Cr₃Pt₇ (C2/m, #12) was studied in DFT (PBEsol), where its formation energy equals -0.20 eV/atom.
HfPd2 (I4/mmm) was studied in mBEEF, where its formation energy equals -0.89 eV/atom.
Au2CdGeS4 (Amm2) was studied in MACE-MPA-0 (machine-learned potential) (remark: doubtful: it relaxed to a cell whose proportions differ from the given one's by over 8%), where its formation energy equals -0.14 eV/atom.
Zn₂VSe₄ (I4̄, #82) was studied in OFR2 (remark: doubtful: it includes the strain energy of another functional's geometry), where its formation energy equals -0.59 eV/atom.
magnesium indium selenide (R3̄m, #166) was studied in r2SCAN+D3(BJ), where its formation energy equals -0.92 eV/atom.
TiPtS₂Te₂ (P2/m, #10) was studied in r2SCAN+D3(BJ), where its formation energy equals -0.76 eV/atom.
Within DFT (PBEsol), Pd3Fe7 (C2/m) (spins ferromagnetic) is found to have a formation energy of 0.08 eV/atom.
Nb₆PdPt (Pm3̄, #200) was studied in revTPSS, where its formation energy equals -0.26 eV/atom.
V₃Mn₄Si (Pmmm, #47) was studied in r2SCAN meta-GGA (remark: doubtful), where its formation energy equals -0.31 eV/atom.
MgCdBe₂Te₄ (P3m1, #156) was studied in HSE06 hybrid DFT, where its formation energy equals -0.55 eV/atom.
Si₂S₃Se (P1, #1) (chemically ordered, P1) was studied in DFT-LDA (remark: doubtful: it includes the strain energy of another functional's geometry), where its formation energy equals -0.62 eV/atom.
Ca₄ZnCu₅In₂ (Amm2, #38) was studied in DFT (PBEsol), where its formation energy equals -0.21 eV/atom.